{"compound": "bare TiN(100)", "system": "reaction [C2H6N]* + RuCpEt(CO)2 → [C2H6N]Ru(C5H5)Et(CO)* + CO (RuCpEt(CO)2 = dicarbonyl(cyclopentadienyl)(ethyl)ruthenium) at a full inhibitor layer of bis(dimethylamino)dimethylsilane (bound by SiMe2(NMe2)2 → SiC4H12N* + C2H6N*; 1.1 per nm²), 1.78 nm² cell", "method": "r2SCAN+rVV10", "remark": "an unconfirmed saddle; its electronic state is in doubt", "Ru–N distance between the reacting atoms in the transition state [Å]": 2.26, "Ru–C distance between the reacting atoms in the transition state [Å]": 2.65}
{"compound": "Ru (0001), bare", "system": "reaction CCTBA → C12H9Co2O6* + H* (by C-H scission; CCTBA = dicobalt hexacarbonyl tert-butylacetylene) at a full inhibitor layer of aniline (bound by aniline → C6H6N* + ½ H2; 1.9 per nm²), 10 Pa gas pressure, 1.57 nm² cell", "method": "transition-state theory on optB88-vdW//r2SCAN+rVV10", "remark": "not checked against measurements; from a constrained structure, not a true saddle; other bonds change too; the inhibitors move aside, over an unknown barrier; the top may be a constrained point on the way into the layer; with estimated vibrations", "log10 of the surface reaction rate constant relative to the adsorbed state, k in s⁻¹, T = 250 °C": 7.0}
{"compound": "amorphous HfO2 with 6.7 OH per nm²", "system": "reaction O-[C4H12NSi]* + Hf(OiPr)4 → O-Hf(OiPr)3* + [C4H12NSi]OiPr (Hf(OiPr)4 = tetraisopropoxohafnium) at a full inhibitor layer of bis(dimethylamino)dimethylsilane (bound by SiMe2(NMe2)2 + H* → SiC4H12N* + C2H7N; 1.7 per nm²), less one molecule per cell,, 1.19 nm² cell, gas at 10 Pa", "method": "transition-state theory on HSE06-D3(BJ)//r2SCAN+rVV10", "remark": "not checked against measurements; crowded by its periodic images; one patch of a glass that a learned potential made; with estimated vibrations", "log10 of the surface reaction rate constant relative to the adsorbed state, k in s⁻¹, T = 250 °C": -2.8}
{"compound": "a-SiO₂ with a surface OH coverage of 4.1 per nm²", "system": "(cyclopentadienyl)tris(dimethylamido)hafnium adsorbed on a full inhibitor layer of (dimethylamino)dimethyl(octyl)silane (bound by SiMe2(nOct)(NMe2) + H* → SiC10H23* + C2H7N; 2.8 per nm²), 10 Pa gas pressure, 1.45 nm² cell", "method": "transition-state theory on optB88-vdW//r2SCAN+rVV10", "remark": "not checked against measurements; one patch of a glass that a learned potential made; the slab has a lower form; with estimated vibrations", "base-10 logarithm of the equilibrium fractional coverage of the intact adsorbate at 250 °C, without reactions": -2.3}
{"compound": "W (110), bare", "system": "reaction [C2H6N]* + WF6 → F* + [C2H6N]WF5 at a full inhibitor layer of bis(dimethylamino)dimethylsilane (bound by SiMe2(NMe2)2 → SiC4H12N* + C2H6N*; 1.3 per nm²), cell footprint 1.48 nm²", "method": "optB88-vdW//r2SCAN+rVV10", "remark": "not checked against measurements; other bonds change too", "reaction energy with the products still adsorbed, referenced to the separated reactants [eV]": -0.66, "reaction energy including product desorption, relative to the separated reactants [eV]": 0.43}
{"compound": "Cu (111), bare", "system": "reaction C8H17S* + H2O → OctSH + OH* at a full inhibitor layer of 1-octanethiol (bound by OctSH → C8H17S* + ½ H2; 6.1 per nm²), 10 Pa gas pressure, 1.48 nm² cell", "method": "transition-state theory on rev-vdW-DF2//r2SCAN+rVV10", "remark": "r2SCAN+rVV10 missed its lab check on layers' densities and losses", "Arrhenius activation energy for product desorption into the gas phase at 250 °C [eV]": 1.26, "common logarithm of k_des in s⁻¹ for the volatile product at 250 °C": 9.1}
{"compound": "a-Al₂O₃ with 7.2 F/nm²", "system": "reaction HfCl4 → HfCl3* + Cl* at a full inhibitor layer of (dimethylamino)trimethylsilane (bound by SiMe3(NMe2) → SiMe3(NMe2)*; 0.9 per nm²), 10 Pa gas pressure, 1.11 nm² cell", "method": "transition-state theory on optB88-vdW//r2SCAN+rVV10", "remark": "not checked against measurements; from a constrained structure, not a true saddle; one patch of a glass that a learned potential made; the slab has a lower form; with estimated vibrations", "log10 of the surface reaction rate constant relative to the adsorbed state, k in s⁻¹, T = 250 °C": 6.3}
{"compound": "amorphous MoO₃, OH coverage 4.1 nm⁻² (native MoOx model)", "system": "reaction [C4H9S]* + Ru(tmm)(CO)3 → [C4H9S]Ru(tmm)(CO)2* + CO (Ru(tmm)(CO)3 = tricarbonyl(trimethylenemethane)ruthenium) at a full inhibitor layer of butanethiol (bound by BuSH + OH* → C4H9S* + H2O; 4.1 per nm²), cell footprint 1.46 nm²", "method": "rev-vdW-DF2//r2SCAN+rVV10", "remark": "not checked against measurements; from a constrained structure, not a true saddle; one patch of a glass that a learned potential made", "transition-state energy referenced to the reactants at infinite separation [eV]": 1.74, "activation energy Ea referenced to the adsorbed state [eV]": 2.39}
{"compound": "clean C54-TiSi₂(001) surface", "system": "reaction Mo(PhEt)2 → C16H19Mo* + H* (by C-H scission; Mo(PhEt)2 = bis(ethylbenzene)molybdenum), cell footprint 1.57 nm²", "method": "RPBE//r2SCAN+rVV10", "remark": "r2SCAN+rVV10 missed its lab check on barriers; a higher saddle may lie on the way; crowded by its periodic images; the adsorbed molecule has a nearly broken bond; the slab has a lower form", "activation energy Ea referenced to the adsorbed state [eV]": -0.40}
{"compound": "β-Si₃N₄(0001) (surface coverage per nm²: 6.0 Cl, 6.0 NH)", "system": "bis(cyclopentadienyl)ruthenium adsorbed, cell footprint 1.50 nm²", "method": "optB88-vdW//r2SCAN+rVV10", "remark": "not checked against measurements", "ΔE_ads for the molecularly adsorbed state (negative = stable) [eV]": -0.56}
{"compound": "bare Ru(0001) versus hydroxylated wurtzite ZnO(0001), with 5.6 bridging OH per nm²", "system": "initial uptake of bis(cyclopentadienyl)ruthenium with no inhibitor, partial pressure of the precursor: 10 Pa", "method": "transition-state theory on optB88-vdW//r2SCAN+rVV10 (no better than guessing on published processes)", "remark": "r2SCAN+rVV10 missed its lab check on sticking probabilities; first steps on ideal surfaces, not a film's selectivity; the limits are for a further step that takes 1 s or no time; this approach missed its lab check on selectivity; uptake on Ru(0001) may be too high", "lower bound on the base-10 logarithm of the uptake rate on Ru(0001) relative to ZnO at 150 °C": 12.4, "lower bound on the base-10 logarithm of the uptake rate on Ru(0001) relative to ZnO at 250 °C": 10.9, "lower bound on the base-10 logarithm of the uptake rate on Ru(0001) relative to ZnO at 350 °C": 9.9, "upper limit of the log10 uptake-rate ratio Ru(0001)/ZnO at 150 °C": 15.0, "upper limit of the log10 uptake-rate ratio Ru(0001)/ZnO at 250 °C": 13.0, "upper limit of the log10 uptake-rate ratio Ru(0001)/ZnO at 350 °C": 11.6}
{"compound": "Co (0001), bare", "system": "MoO2Cl2 adsorbed on a full inhibitor layer of butylphosphonic acid (bound by BuPO3H2 → PC4H10O3* + ½ H2; 5.4 per nm²), cell footprint 1.47 nm²", "method": "r2SCAN+rVV10", "remark": "not checked against measurements", "ΔE_ads for the molecularly adsorbed state (negative = stable) [eV]": -0.42}
{"compound": "Si(100)-(2×1), with one H on each dimer atom, carrying the product of Si-H* + MoO2Cl2 → Si-MoO2Cl* + HCl (with one of its O inserted into a bond of the surface)", "system": "reaction MoOCl(μ-O)* + H2 → MoHCl(OH)(μ-O)*, 10 Pa gas pressure, 1.18 nm² cell", "method": "transition-state theory on rev-vdW-DF2//r2SCAN+rVV10", "remark": "not checked against measurements; a barrierless path may exist; a spin crossing wasn't calculated; its electronic state is in doubt; the path was followed in a higher electronic state; the precursor's own reaction is doubtful", "Arrhenius parameter Ea for the rate constant from the adsorbed state at 250 °C [eV]": 1.14, "log10 of the surface reaction rate constant relative to the adsorbed state, k in s⁻¹, T = 250 °C": 2.2}
{"compound": "a-TiO₂ with a surface OH coverage of 4.1 per nm²", "system": "reaction Ru(acac)2(CO)2 → Ru(acac)(CO)2* + acac* (Ru(acac)2(CO)2 = bis(acetylacetonato)dicarbonylruthenium), 10 Pa gas pressure, 1.46 nm² cell", "method": "transition-state theory on optB88-vdW//r2SCAN+rVV10", "remark": "r2SCAN+rVV10 missed its lab check on sticking probabilities; a lower, reacted state exists; one patch of a glass that a learned potential made; the product can fall back, so it assumes a further step that takes 1 s; the saddle may be that of another motion", "common logarithm of the net per-site reaction rate in s⁻¹ at 150 °C, competition from other reactions ignored": -4.8, "common logarithm of the net per-site reaction rate in s⁻¹ at 250 °C, competition from other reactions ignored": -7.0, "common logarithm of the net per-site reaction rate in s⁻¹ at 350 °C, competition from other reactions ignored": -8.7, "common logarithm of the net per-site reaction rate in s⁻¹ at 450 °C, competition from other reactions ignored": -9.9}
{"compound": "Mo (110), bare", "system": "triisobutylaluminium adsorbed on a full inhibitor layer of (dimethylamino)trimethylsilane (bound by SiMe3(NMe2) → SiC5H14N* + ½ H2; 2.0 per nm²), less one molecule per cell,, 10 Pa gas pressure, 1.54 nm² cell", "method": "transition-state theory on rev-vdW-DF2//r2SCAN+rVV10", "remark": "not checked against measurements; with estimated vibrations", "base-10 logarithm of the equilibrium fractional coverage of the intact adsorbate at 250 °C, without reactions": 0.0}